We ran SevenNet-0 (machine-learned potential) on tetragonal Co3IrSc6Sn2 (I4mm) and found that its transverse speed of sound in a polycrystal is 2.183 km/s and its elastic Debye temperature is 278.2 K. When Ca6ZrSe8 (Fm-3m) (-0.75% biaxial strain in the (001) plane) is calculated with HSE06, the volume is 27 Å³/atom. We ran vdW-DF-cx on ZrAuZn2 (Fm-3m) (on the lattice of TiAuZn2) and found that its density of states within about 0.2 eV of the Fermi level is 0.470 states/eV per atom and its mean Fermi velocity is 4.634 10⁵ m/s. We ran PET-MAD-S 1.6 (machine-learned potential) on rhombohedral CHf2NTi (R3m) (remark: doubtful: the cell is unstable against strain in DFT) and found that its elastic constant C11 is 341.2 GPa, its elastic constant C12 is 83.70 GPa, its elastic constant C13 is 82.69 GPa, its elastic constant C33 is 347.3 GPa and its elastic constant C44 is 16.83 GPa. We ran PBEsol on trigonal As2In4NP (P3m1) and found that its lowest optical phonon at the zone centre (negative if imaginary) is 31.91 cm⁻¹. When LiGaSe2 (P-4m2) is calculated with PBEsol (remark: without LO-TO splitting), the highest zone-center phonon is 379 cm-1. We ran HISS+SOC on orthorhombic AsB5PSb3 (Imm2) (pressurized to 1 GPa) and found that its computed band gap is 0.9 eV. When tetragonal Ga2GeS (I-42d) (pressurized to 4 GPa) is calculated with HSE06, the lowest optical phonon at the zone centre (negative if imaginary) is 73.86 cm⁻¹. When delafossite silver gallium oxide (R-3m) (uniaxial [0001] strain of -2%) is calculated with r²SCAN, the lowest optical phonon at the zone centre (negative if imaginary) is 84.24 cm⁻¹. We ran PBEsol on orthorhombic Al5As3Sb2 (Imm2) (remark: doubtful) and found that its static dielectric constant is 13. We ran r²SCAN on rhombohedral HNaSeZn (R-3m) (+1.5% (11-20) biaxial strain) and found that its lowest optical phonon at the zone centre (negative if imaginary) is 47.17 cm⁻¹, its mean electronic relative permittivity is 4.579 and its long-wavelength refractive index (mean over directions) is 2.140. When monoclinic AgCuN2O2Sn2 (Pm) is calculated with MACE-MPA-0 (machine-learned potential), the lowest optical phonon at the zone centre (negative if imaginary) is 45.82 cm⁻¹. When rhombohedral H5KRb4 (R-3m) is calculated with r²SCAN, the lattice constant a is 4.194 Å, the lattice constant c is 51.48 Å, the density is 2.452 g/cm³, the mean distance to the nearest neighbour is 2.958 Å, the shortest distance from K to its first shell of neighbours is 2.894 Å and the longest distance from K to its first shell of neighbours is 2.894 Å. When orthorhombic S4SiSr2 (Ama2) is calculated with PET-OMAD-S (machine-learned potential) (remark: without LO-TO splitting), the highest zone-center phonon is 517 cm-1. When tetragonal silver zinc tin sulfide (I-4) (pressurized to 2 GPa) is calculated with r²SCAN, the lowest optical phonon at the zone centre (negative if imaginary) is 24.91 cm⁻¹. We ran r²SCAN on hexagonal yttrium fluorosulfide (P-6m2) and found that its lattice constant a is 3.902 Å, its lattice constant c is 3.836 Å, its density is 4.594 g/cm³, its mean distance to the nearest neighbour is 2.488 Å and its mean distance from S to its 12 nearest neighbours is 2.959 Å. Experiment gives YSF (hexagonal β, P63/mmc) a density of 3.93 g/cm³ (293 K, directly measured, not X-ray, direct density measurement). When FeMo3Al2 (P3m1) is calculated with r²SCAN (remark: not the ground state), the formation energy is -0.1 eV/atom. When monoclinic BiInTe2 (C2/m) is calculated with MACE-MPA-0 (machine-learned potential), the volume is 39 Å³/atom. When rock-salt aluminum nitride (+1% (001) biaxial strain) is calculated with PBEsol, the energy relative to the unstrained cell is 2.422 meV/atom and the mean in-plane stress, positive in tension is 4.650 GPa. When BaCaCdAg (Amm2) is calculated with PET-OMAD-S (machine-learned potential) (remark: without LO-TO splitting), the highest zone-center phonon is 144 cm-1. When orthorhombic AlLa2Si (Amm2) is calculated with PBEsol, the transverse speed of sound in a polycrystal is 2.068 km/s and the elastic Debye temperature is 232.0 K. When monoclinic calcium chloride iodide (C2/m) is calculated with rVV10, the shear modulus (Hill average) is 6.94 GPa, the Young's modulus (Hill average) is 18.40 GPa, the highest zone-centre vibration of the computed cell is 255.5 cm⁻¹, the energy of mixing from CaI2 and CaCl2 in the R-3m structure is 8.912 meV/atom and the Poisson's ratio (Hill average) is 0.325. We ran r²SCAN on monoclinic AlCaInO4 (P21/m) and found that its mean electronic relative permittivity is 3.475 and its long-wavelength refractive index (mean over directions) is 1.864. We ran PET-MAD-S 1.6 (machine-learned potential) on rhombohedral Ga4InP4Sb (R3m) (applied [11-20]–[1-100] shear of +6.75%) and found that its lowest optical phonon at the zone centre (negative if imaginary) is 35.50 cm⁻¹.